## trigonal FeCo5 (P-3m1)
r2SCAN results
electronic density of states near the Fermi level (within about 0.2 eV): 0.821 states/eV per atom
spin polarization near EF: -66.98 %
maximum local spin moment: 2.880 μB

## orthorhombic Mo3WCr2Pd2N2 (Fmmm)
r2SCAN results
remark: doubtful
calculated density: 10.25 g/cc
⟨dNN⟩: 2.181 Å
lattice constant a: 7.960 Å
cell length b: 8.144 Å
lattice parameter c: 8.165 Å
average distance d_avg from Mo to the 2 nearest atoms: 2.041 Å

## Ba4Ag2Ga (R-3m), Cd substituting for Ag, 1 in 8
LDA results
electronic density of states near the Fermi level (within about 0.4 eV): 0.775 states/eV per atom

## Zr2TaSe6, ultrathin sheet
r2SCAN results
electronic density of states near the Fermi level (within about 0.4 eV): 0.389 states/eV per atom